crystal	space group	case	functional	remark	formation energy [eV]
Ru3PtPd2Si3	Pm, No. 6	point defect Si(Pd)^0 (3-fold site), 36-atom cell, chemical potentials of the pure elements	GGA-PBEsol	doubtful: the cell, or its vacuum, may be too small for this result	-0.16
Ti2FeCoSb2	P-4m2, No. 115	point defect Co(Fe)^0, 24-atom cell, chemical potentials of the pure elements	r2SCAN+rVV10	-	-0.98
Zr5C4N	C2/m, No. 12	point defect Vac(C)^0 (site 2 of 2), 30-atom cell, chemical potentials of the pure elements	r2SCAN+D3(BJ)	-	1.50
SrPtAu11	P-1, No. 2	point defect H(i)^0, 26-atom cell, chemical potentials of the pure elements	vdW-DF3-opt1	doubtful: it includes the strain energy of another functional's geometry	0.31
Rh3CuAl4	Pmmm, No. 47	point defect Vac(Al)^0 (next to 4 Cu and 4 Rh), 32-atom cell, chemical potentials of the pure elements	GGA-PBEsol	-	2.29
W2SSeTe2	P3m1, No. 156	point defect Vac(Se)^0, 24-atom cell, chemical potentials of the pure elements	r²SCAN	doubtful: it includes the strain energy of another functional's geometry	3.66
Y4GaTeSe2	P2/m	neutral Se-on-Ga antisite, 32-atom cell, from the pure elements	r²SCAN	-	-2.56
RaThN2	P63/mmc, No. 194	point defect Vac(Th)^0, 32-atom cell, chemical potentials of the pure elements	HSE	doubtful: it includes the strain energy of another functional's geometry	10.58
La2Au4GaSi3	P-4m2, No. 115	point defect La(Au)^0 (site 1 of 3), 30-atom cell, chemical potentials of the pure elements	PET-OMat-S (machine-learned potential)	-	1.53
CuI3	P-1, No. 2	point defect Vac(I)^0 (site 3 of 3), 32-atom simulation cell, Cu-rich chemical potentials	GGA-PBEsol	-	0.44
CdHg2S3	I-4m2, No. 119	point defect Vac(Hg)^0, 30-atom cell, chemical potentials of the pure elements	r2SCAN+D3(BJ)	doubtful: it includes the strain energy of another functional's geometry	3.03
Li4Ca3Si2N6	C2/m, No. 12	point defect Vac(Ca)^0 (12-fold site), 30-atom cell, chemical potentials of the pure elements	r²SCAN	-	4.93
CaMgAl	C2/m, No. 12	point defect Mg(Al)^0, 36-atom cell, chemical potentials of the pure elements	r2SCAN+D4	doubtful: it includes the strain energy of another functional's geometry	0.29
Fe2Co2PtNi3	Pmm2	neutral Ni-on-Co antisite (next to 2 Co, 4 Fe, 4 Ni and 2 Pt), 32-atom cell, from the pure elements	GGA-PBEsol	-	-0.07
La3PdCu3	Imm2, No. 44	point defect Vac(Cu)^0 (next to 2 Cu), 35-atom cell, chemical potentials of the pure elements	GGA-PBEsol	-	0.85
Cd4Hg2S5Te	C222, No. 21	point defect S(Hg)^0, 24-atom cell, chemical potentials of the pure elements	r2SCAN+D4	doubtful: it includes the strain energy of another functional's geometry	2.08